Calculated properties

* AgC4N3 [Ima2], Pt substituting for Ag, 1 in 6: DD-r2SCANH calculated energy separation between the highest filled and lowest empty states 3.623 eV, total spin magnetic moment of the cell 1 μ_B, largest atomic spin magnetic moment 0.442 μ_B
* K2CuVSe4 [Fddd], (100) surface, 5.5 Å film: r²SCAN total magnetic moment per atom 0.12 μ_B/atom